DFT results

When In7P3As4 [R3m] is calculated with hybrid DFT (HSE06) (remark: doubtful: it includes the strain energy of another functional's geometry), the formation energy is -0.34 eV per atom.

We ran PET-OMat-S (machine-learned potential) on Al5P4Sb [R3m] and found that its formation energy is -0.48 eV per atom.

We ran DFT-PBEsol on C₃Nb₄Ti₂ [P3̄m1] and found that its formation energy is -0.58 eV per atom.

We ran PET-OMAD-S (machine-learned potential) on NaAlS2 [R-3m] and found that its formation energy is -1.23 eV per atom.